Task: estimate the HSE06 result for HfTiSnO6 (space group P312) (at 4.5 GPa).
Answer: calculated minimum direct energy gap 4.214 eV